Crystal, Symmetry, Case, Theory, Lowest zone-center optical phonon frequency (negative if imaginary) [cm^-1]
CuSn2, Fm-3m, at the lattice parameters of IrSn2, vdW-DF-cx, 121.3